Computed values

With HSE06, we obtain for Sr2YTaO6 [I4/m] an electronic part of the relative permittivity (εel) of 3.85, a RI of 1.96, a birefringence δ of 0.028, a sub-bandgap reflectance of 0.105 and an optical polarizability of 16.4 Å³ per formula unit.

Calculations on Bi2MgPdO6 [P21/c] with HSE06 yield an electronic part of the relative permittivity (εel) of 6.64, a RI of 2.58, a birefringence δ of 0.277, a sub-bandgap reflectance of 0.194 and an optical polarizability of 19.3 Å³ per formula unit.

Calculations on HoNaRb2F6 [I4/m] with HSE06 yield an electronic part of the relative permittivity (εel) of 2.01, a RI of 1.42, a birefringence δ of 0.002, a sub-bandgap reflectance of 0.030 and an optical polarizability of 10.3 Å³ per formula unit.

With r2SCAN+U+rVV10 and PBEsol+U, we obtain for α-cobalt diiodide an electronic part of the relative permittivity (εel) of 6.30, a lattice contribution to the static dielectric constant of 2.32, a RI of 2.51, a birefringence δ of 0.303, a sub-bandgap reflectance of 0.185 and an optical polarizability of 14.3 Å³ per formula unit.

With r2SCAN, we obtain for Tb2Ba3O5Cl2 [I4/mmm] (remark: has imaginary modes) an electronic part of the relative permittivity (εel) of 3.64, a RI of 1.91, a birefringence δ of 0.024, a sub-bandgap reflectance of 0.098, an optical polarizability of 27.6 Å³ per formula unit and a wavenumber of the highest-lying longitudinal polar phonon of 720 cm^-1.

Calculations on Au2CaSiTe4 [I222] with r2SCAN and r2SCAN+rVV10 yield an electronic part of the relative permittivity (εel) of 8.70, a RI of 2.95, a birefringence δ of 0.570, a sub-bandgap reflectance of 0.244, an optical polarizability of 42.1 Å³ per formula unit and a wavenumber of the highest-lying longitudinal polar phonon of 357 cm^-1.

Calculations on MgCa4Si2N6 [Fddd] with r2SCAN yield an electronic part of the relative permittivity (εel) of 4.69, a lattice contribution to the static dielectric constant of 20.2, a RI of 2.17, a birefringence δ of 0.024, a sub-bandgap reflectance of 0.136 and an optical polarizability of 23.1 Å³ per formula unit.

With r2SCAN, we obtain for K2ZnSb(SH)S3 [P-1] an electronic part of the relative permittivity (εel) of 4.14, a lattice contribution to the static dielectric constant of 4.04, a RI of 2.03, a birefringence δ of 0.244, a sub-bandgap reflectance of 0.116 and an optical polarizability of 27.2 Å³ per formula unit.

With r2SCAN+U and HSE06, we obtain for Ta2FeZn2O8 [C2/c] an electronic part of the relative permittivity (εel) of 4.24, a lattice contribution to the static dielectric constant of 13.2, a RI of 2.06, a birefringence δ of 0.074, a sub-bandgap reflectance of 0.120 and an optical polarizability of 18.3 Å³ per formula unit.

Calculations on Ga2SbP [P-4m2] with r2SCAN and r2SCAN+rVV10 yield an electronic part of the relative permittivity (εel) of 12.4, a lattice contribution to the static dielectric constant of 1.84, a RI of 3.52, a birefringence δ of 0.043, a sub-bandgap reflectance of 0.311 and an optical polarizability of 18.2 Å³ per formula unit.

With r2SCAN, we obtain for W3Lu2Ba6O18 [R-3m] an electronic part of the relative permittivity (εel) of 4.42, a lattice contribution to the static dielectric constant of 25.5, a RI of 2.10, a birefringence δ of 0.053, a sub-bandgap reflectance of 0.126 and an optical polarizability of 53.7 Å³ per formula unit.

With r2SCAN, we obtain for langasite-type HfGa5La3O14 an electronic part of the relative permittivity (εel) of 3.83, a RI of 1.96, a birefringence δ of 0.023, a sub-bandgap reflectance of 0.105, an optical polarizability of 35.7 Å³ per formula unit and a wavenumber of the highest-lying longitudinal polar phonon of 747 cm^-1.

With HSE06, we obtain for FeCaP2O7 [P-1] an electronic part of the relative permittivity (εel) of 2.84, a RI of 1.69, a birefringence δ of 0.026, a sub-bandgap reflectance of 0.065 and an optical polarizability of 11.5 Å³ per formula unit.

With HSE06, we obtain for V7S8 [P-1] an electronic part of the relative permittivity (εel) of 12.2, a RI of 3.49, a birefringence δ of 1.368, a sub-bandgap reflectance of 0.307 and an optical polarizability of 45.8 Å³ per formula unit.

Calculations on SnAg2SrS4 [I222] with HSE06 yield an electronic part of the relative permittivity (εel) of 5.80, a RI of 2.41, a birefringence δ of 0.244, a sub-bandgap reflectance of 0.171 and an optical polarizability of 28.2 Å³ per formula unit.

Calculations on octalithium silicate [P63cm] with r2SCAN yield an electronic part of the relative permittivity (εel) of 2.62, a lattice contribution to the static dielectric constant of 4.16, a RI of 1.62, a birefringence δ of 0.008, a sub-bandgap reflectance of 0.056 and an optical polarizability of 11.1 Å³ per formula unit.